At the SCAN level, GeSi2 [I-4m2] (biaxial ε∥ = -1%, (001) plane) shows a strain energy per atom of 2.348 meV atom⁻¹ and an average in-plane stress (tensile positive) of -1.797 GPa. According to DFT (LDA), ordered In0.5Al0.5Sb0.25As0.75 [P-4m2] (+0.75% [001] uniaxial strain) has a strain energy per atom of 0.252 meV atom⁻¹ and a uniaxial stress (+ tensile, − compressive) of 0.415 GPa. According to DFT (LDA), ScZn2SbO6 [R3] (+1.2% [0001] uniaxial strain) has a strain energy per atom of 0.925 meV atom⁻¹ and a uniaxial stress (+ tensile, − compressive) of 2.313 GPa. At the MACE-MPA-0 (machine-learned potential) level, La2YO3 [P-3m1] (biaxial ε∥ = -2.4%, (0001) plane) shows a strain energy per atom of 13.22 meV atom⁻¹ and an average in-plane stress (tensile positive) of -5.634 GPa. At the DFT-PBEsol level, BaMgOPo [P63mc] (+3% biaxial strain in the (0001) plane, other dimensions held) shows a strain energy per atom of 14.57 meV atom⁻¹ and an average in-plane stress (tensile positive) of 2.741 GPa. At the r2SCAN-L level, Al3PAs2 [P3m1] (+1% [1-100] uniaxial strain) shows a strain energy per atom of 0.712 meV atom⁻¹ and a uniaxial stress (+ tensile, − compressive) of 1.174 GPa. At the DFT-PBEsol level, CsLaTe2 [R3m] ([11-20] axis strained by +2.4%, remaining dimensions unchanged) shows a strain energy per atom of 2.628 meV atom⁻¹ and a uniaxial stress (+ tensile, − compressive) of 0.968 GPa. According to DFT-PBEsol, AuLiCuPSe4 [I-4] (+0.5% [001] uniaxial strain) has a strain energy per atom of 0.046 meV atom⁻¹ and a uniaxial stress (+ tensile, − compressive) of 0.136 GPa. At the DFT-r2SCAN level, SrCa4CdSe6 [C2/m] (biaxial ε∥ = -1.2%, (010) plane) shows a strain energy per atom of 2.513 meV atom⁻¹ and an average in-plane stress (tensile positive) of -1.289 GPa. At the GFN1-xTB (tight binding) level, AlP [P42/mnm] (+1.5% uniaxial strain along [001]) shows a strain energy per atom of 1.553 meV atom⁻¹ and a uniaxial stress (+ tensile, − compressive) of 1.446 GPa. At the DFT-PBEsol level, cotunnite HfO2 [Pnma] (-1.2% biaxial strain in the (001) plane) shows a strain energy per atom of 4.057 meV atom⁻¹ and an average in-plane stress (tensile positive) of -5.646 GPa. According to DFT-PBEsol, ThOsH6 [R-3m] (biaxial ε∥ = +2%, (10-10) plane) has a strain energy per atom of 4.275 meV atom⁻¹ and an average in-plane stress (tensile positive) of 3.995 GPa. At the r2SCAN+rVV10 level, 2H-barium nickel trioxide [P63/mmc] (biaxial ε∥ = -0.75%, (10-10) plane) shows a strain energy per atom of 1.119 meV atom⁻¹ and an average in-plane stress (tensile positive) of -1.863 GPa. At the WC level, MgIn2Se4 [I-42m] (+1.6% biaxial strain in the (110) plane, other dimensions held) shows a strain energy per atom of 3.488 meV atom⁻¹ and an average in-plane stress (tensile positive) of 1.196 GPa. According to rVV10, PbO [Pnma] (-3% biaxial strain in the (100) plane) has a strain energy per atom of 7.157 meV atom⁻¹ and an average in-plane stress (tensile positive) of -2.098 GPa. At the PET-MAD-S 1.6 (machine-learned potential) level, Sr2CdSb2 [Cmc21] (+1% uniaxial strain along [001]) shows a strain energy per atom of 0.248 meV atom⁻¹ and a uniaxial stress (+ tensile, − compressive) of 0.242 GPa.